Simulation summary

formula & symmetry & functional & result \\
\hline
KGe(CO3)(PO4) & P2_1, monoclinic & r2SCAN & hole mass (at 16° from the normal to the ab plane) 38 m_e; hole mass (along b) 42 m_e \\
intermetallic BaAgIn5 & P4/mmm, tetragonal & r2SCAN & volume 27.8 Å³/atom \\
La2Ir4GaAs3 (lanthanum iridium gallium arsenide) & P-4m2, tetragonal & r2SCAN & colour CIELAB (L*) 72; colour CIELAB (a*) 4; colour CIELAB (b*) -1; colour CIELAB (C*) 4 \\
LaMnCoGe2 & I-4m2 & r2SCAN & mean Bader charge (La) 1.49 e; mean Bader charge (Mn) 0.48 e; mean Bader charge (Co) -0.16 e; mean Bader charge (Ge) -0.91 e \\
HfZrTiPd4As4 & Pm, monoclinic & r2SCAN & formation energy -0.82 eV/atom \\
C4H4Li2O6 & C2, monoclinic & r2SCAN+rVV10 & hole mass (at 3° from the normal to the ab plane) 1.6 m_e; hole mass (along b) 4.9 m_e \\
intermetallic La3Mg4Sn4 & Immm, orthorhombic & r2SCAN & net spin moment (with spin-orbit coupling) 0.87 μB per formula unit \\
BSe & R3m & r2SCAN+rVV10 & nearest neighbours (B–B) 1.71 Å; nearest neighbours (B–Se) 2.09 Å \\
Rb3ScO3 & C2/m & r2SCAN & electrons per atom (filled shells, Rb 4p) 6.0; band centre from the valence band top (filled shells, Rb 4p) -10.15 eV; electrons per atom (filled shells, Sc 3d) 1.4; band centre from the valence band top (filled shells, Sc 3d) -1.16 eV; electrons per atom (filled shells, O 2p) 5.2; band centre from the valence band top (filled shells, O 2p) -0.77 eV \\
K4MgW3O12 & P-1 & r2SCAN & field gradient Vzz (Mg) 1.61 ×10²¹ V/m²; field gradient's asymmetry (Mg) 0.93; quadrupole coupling size (Mg) 7.75 MHz; highest NQR line (Mg) 2.08 MHz \\
Ac2ScInS6 (actinium scandium indium sulfide) & P2_1/c, monoclinic & r2SCAN & mean Bader basin volume (Sc) 10.1 Å³; mean Bader basin volume (In) 14.7 Å³; mean Bader basin volume (Ac) 24.2 Å³; mean Bader basin volume (S) 28.4 Å³ \\
Ra2GeTe2Se2 & P2_1/m, monoclinic & r2SCAN+rVV10 & mean Bader basin volume (Ra) 32.2 Å³; mean Bader basin volume (Ge) 17.1 Å³; mean Bader basin volume (Te) 49.2 Å³; mean Bader basin volume (Se) 35.1 Å³ \\
Pr2Ir3Ge5 (praseodymium iridium germanide) & Ibam, orthorhombic & r2SCAN & states at the Fermi level per eV per atom of its element (Pr 5d) 0.44; states at the Fermi level per eV per atom of its element (Ir 5d) 0.36; states at the Fermi level per eV per atom of its element (Ge 4s) 0.030; states at the Fermi level per eV per atom of its element (Ge 4p) 0.23 \\
GaBF4 & Pnma, orthorhombic & r2SCAN & mean Bader charge (Ga) 0.95 e; mean Bader charge (B) 2.52 e; mean Bader charge (F) -0.87 e \\
Cs2HgBr (cesium mercury bromide) & Cmcm, orthorhombic & r2SCAN+rVV10 & field gradient Vzz (Br) -0.96 ×10²¹ V/m²; field gradient's asymmetry (Br) 0.46; quadrupole coupling size (Br) 7.19 MHz; highest NQR line (Br) 3.72 MHz \\
CrIrP (chromium iridium phosphide) & Pnma, orthorhombic & r2SCAN & electrons per atom (filled shells, Cr 3d) 5.0; band centre from the Fermi level (filled shells, Cr 3d) -2.46 eV; electrons per atom (filled shells, Ir 5d) 7.9; band centre from the Fermi level (filled shells, Ir 5d) -4.36 eV; electrons per atom (filled shells, P 3p) 3.6; band centre from the Fermi level (filled shells, P 3p) -6.31 eV \\
Ge5As2Te8 & P-3m1, trigonal & r2SCAN+rVV10 & mean Bader charge (Ge) 0.42 e; mean Bader charge (As) 0.19 e; mean Bader charge (Te) -0.31 e \\
CaZn2WN4 (calcium zinc tungsten nitride) & Pmn2_1, orthorhombic & r2SCAN shifted to the HSE06 gap & refractive index at 589 nm (along a) 2.49; refractive index at 589 nm (along b) 2.50; refractive index at 589 nm (along c) 2.51 \\
Na4HgF7 & Cm & r2SCAN & states at Fermi level with spin-orbit coupling 0.54 per eV per atom \\
Fe3RhAs4 (iron rhodium arsenide) & Pm, monoclinic & r2SCAN & formation energy -0.19 eV/atom \\
intermetallic YNiIn4 & Cmcm, orthorhombic & r2SCAN & plasma frequency 4.24 eV; rms Fermi velocity 6.77 ×10⁵ m/s; resistivity times mean free path 20.2 ×10⁻¹⁶ Ω m²; lowest plasma frequency 3.21 eV; highest plasma frequency 5.03 eV; resistivity times mean free path along best axis 14.9 ×10⁻¹⁶ Ω m² \\
Y2MgGeC & P4/mmm & r2SCAN & nearest neighbours (Mg–C) 2.14 Å; nearest neighbours (Y–C) 2.43 Å; nearest neighbours (Y–Ge) 3.24 Å \\
Y3ScC2Te2 & P3m1, trigonal & r2SCAN & absorption of a small sphere in water (400 to 700 nm) 13 μm²/μm³; absorption of a small sphere in water (700 to 1350 nm) 3.6 μm²/μm³ \\
Cs3Pb2PaS6 & C2/m & r2SCAN+rVV10 shifted to the HSE06 gap & refractive index at long wavelengths 2.35; electronic permittivity 5.53; refractive index at 589 nm 2.49; birefringence at long wavelengths 0.176; birefringence at 589 nm 0.236; Abbe number 12 \\